Crystal & Space group & Case & Theory & Remark & Result \\
\hline
Ta/Ir(111) (single adatom, B step, triangular microfacet) & - & - & RPBE & the same calculation in r2SCAN+rVV10 missed its lab check on metal adatoms & adsorption energy of the adatom attached to the step from the lower terrace, free-atom reference (negative = bound) -8.363 eV \\
c-boron nitride & - & C$_{\mathrm{i}}$ center, charge state -1, 1 unpaired electron, free-carrier scattering neglected, defect concentration 1 × 10²⁰ cm⁻³ & PBEsol (partly with r²SCAN force constants) + T-matrix and Boltzmann transport & the same calculation in r2SCAN missed its lab check on dopants that give free carriers; the defect's scattering is probably a little low; leaves out scattering by the defect's spin or reorientation; from a small supercell, whose images affect the defect strongly & LTC at 300 K with a 20 nm boundary MFP 56.3 W/(m K); LTC at 300 K with a 100 nm boundary MFP 133 W/(m K); LTC at 300 K with a 1000 nm boundary MFP 230 W/(m K) \\
the gas-phase reaction Ru(iPr-amd)2(CO)2 + H2 → RuH(iPr-amd)(CO)2 + HiPr-amd & - & iPr-amd: N,N'-diisopropylacetamidinato & ωB97M-V//PBE0-D3(BJ) & not checked against measurements & Δ$_{r}$G (500 K, 1 bar) 12 kJ/mol; Δ$_{r}$G (700 K, 1 bar) -10 kJ/mol \\
4H-SiC(11$\bar{2}$0) with 14.9 S per nm² adsorbed onto the initially bare surface & - & removal of one surface atom as Si(g), lateral cell area of 1.07 nm² & RPBE//r²SCAN+rVV10 & not checked against measurements; a rebuilt layer, which a real surface needn't reach; an upper bound & E$_{rem}$, lowest value among the sites found, any ligands sourced from the surface 4.86 eV \\
substitutional chlorine impurity (Cl_O) in amorphous In-Ga-Zn-O of composition In:Ga:Zn = 1:4:1 & - & O site originally coordinated by three Ga at 1.85, 1.90 and 2.13 Å and one Zn at 2.20 Å & r²SCAN & a learned potential made the glass; not checked against measurements; one site in one model & Fermi level, counted upwards from the conduction band minimum, at which the ion takes two electrons and parts into a neutral O vacancy and a distant ion (charge +1) 0.28 eV \\
tungsten silicide (WSi$_{2}$) & I4/mmm & vacancy-mediated migration of Nb, substitutional on the W site, paired with V_W & optB86b-vdW on r²SCAN geometries & not checked against measurements; may not be converged with the cell's size; a structure wasn't relaxed in its final electronic state & E$_{b}$(solute–vacancy), with E$_{b}$ > 0 for attraction 0.01 eV \\
tungsten hemicarbide (W$_{2}$C) & P$\bar{3}$1m & interstitial Cl diffusion, fastest diffusion direction, in the (001) plane, p(HCl) = p(H$_{2}$) = 1 bar, assuming a dilute solution and no compound formation & PBEsol + harmonic transition-state theory on rescaled r²SCAN geometries and vibrations & not checked against measurements; reaching this path from the most stable site may cost more & log₁₀[Φ/(atoms m⁻¹ s⁻¹)] at 100 °C -78.7; log₁₀[Φ/(atoms m⁻¹ s⁻¹)] at 400 °C -36.3; log₁₀[Φ/(atoms m⁻¹ s⁻¹)] at 800 °C -16.5 \\
amorphous Al$_{2}$O$_{3}$ bearing F, in a rearranged configuration & - & one impact of a neutral 15 eV Ar atom, θ = 0° from the surface normal, impact parameter b = 1.32 Å (F, height 0.7 Å) and 1.45 Å (Al, depth 0.5 Å), T$_{slab}$ = 0 K, depth = 0 at the topmost host atom, negative above & r²SCAN molecular dynamics & one trajectory, not a mean; a learned potential made the glass & potential energy gained by the system at time 232.2 fs 4.27 eV \\
amorphous gallium zinc oxide (2:1 Ga:Zn) with one O replaced by Cl & - & Ga–O bond distances of 1.84, 1.86 and 1.87 Å at this oxygen site before the defect is introduced & HISS & a learned potential made the glass; not checked against measurements; one site in one model & Fermi level, counted upwards from the conduction band minimum, at which the ion takes two electrons and parts into a neutral O vacancy and a distant ion (charge +1) -0.93 eV \\
the reaction Hf(MeCp)(NH2)* → Hf(NH2)* + (MeCp)* on Hf/N-terminated HfN(100) & - & - & rev-vdW-DF2 & this method puts whole depositions too far uphill & ΔE$_{rxn}$ (species adsorbed separately) 1.37 eV \\
I-adsorbed W(110) (θ = 1.2 I/nm², initially adsorbate-free surface) & - & lateral cell area of 0.85 nm² & RPBE//r²SCAN+rVV10 & r2SCAN+rVV10 missed its lab check on level shifts & electron work function 4.25 eV; ΔΦ relative to the unmodified surface -0.40 eV \\
hafnium zirconate (HfZrO$_{4}$) & Pc & Al$_{\mathrm{Zr}}$ center, net spin moment: 2 μB for charge +1, 1 μB for charge 0 & HSE06 & the same atoms are lower as another defect & generalized coordinate change ΔQ, charge states +1/0 3.16 amu^½ Å; maximum displacement of any atom between the q = +1 and q = 0 geometries 0.17 Å \\
In$_{3}$AlAs$_{4}$ & P$\bar{4}$3m & vanadium dopant on an In site, ordered alloy, chemical potentials referenced to the elemental phases & HSE06 & a hybrid suits this metal reservoir poorly; not checked against measurements & formation energy for E$_{F}$ in the middle of the band gap -0.06 eV; lowest-formation-energy charge state at midgap 0.00 e; defect formation energy at the valence band maximum (q = 0) -0.06 eV \\
SiI$_{3}$OCH(CH$_{3}$)$_{2}$* → CH$_{3}$CH(CH$_{3}$)O* + SiI$_{3}$* on Si/Ti-terminated Ti$_{5}$Si$_{3}$(0001) & - & - & harmonic transition-state theory on r²SCAN+rVV10//rev-vdW-DF2 & the same calculation in rev-vdW-DF2 missed its lab check on barriers; run without spin, with rev-vdW-DF2's change with spin added; the program warned about an electronic state; it probably has a faster way to split; further bonds break past the saddle & log10 k$_{b}$ (s⁻¹ per site, unit coverages) at 300 °C -12.5; log₁₀ of the surface reaction probability per collision from the gas phase at 300 °C 0.0 \\
the gas-phase dissociation Sn(hmds)(OH)⁻ → Sn(OH)⁻ + hmds & - & hmds: bis(trimethylsilyl)amido & ωB97M-V//ωB97X-D3(BJ) & not checked against measurements & dissociation energy at 0 K 3.61 eV \\
a-InGaZnO (In:Ga:Zn = 2:3:1) & - & Zn atom (bonded to 6 O; to 5 O without the defect; 2.23 Å from the defect) at an O vacancy (charge +2; the missing O was bonded to 1 In, 2 Ga and 1 Zn; nearest metals In at 2.0 Å, Ga at 2.0 Å, Zn at 2.2 Å, Ga at 2.4 Å and Ga at 3.4 Å) & LAK on r²SCAN geometries & such values missed their lab check; a learned potential made the glass; includes a lasting rearrangement of the glass; the sign means little, as η is near 1 & electric quadrupole interaction constant C_Q(⁶⁷Zn) 11.7 MHz \\